Calculated properties

PBE+D3(BJ) predicts that monoclinic BiSbSeSTe [P2/m, #10] has an energy of formation of -0.3 eV per atom.

MACE-MPA-0 (machine-learned potential) predicts that trigonal Au2Cu2In3Sn [P3m1, #156] has an energy of formation of -0.1 eV per atom.